Simulation summary

According to HSE06, Zn3WCl12 (space group P-31m) has a calculated energy band gap of 2.7 eV.